First-principles data

Calculations on ordered ZrSe$_{1.25}$S$_{0.75}$ (No. 1) with r2SCAN+D3(BJ) yield a mixing enthalpy with respect to P21/c ZrS$_{2}$ and P21/c ZrSe$_{2}$ of 16.11 meV atom⁻¹.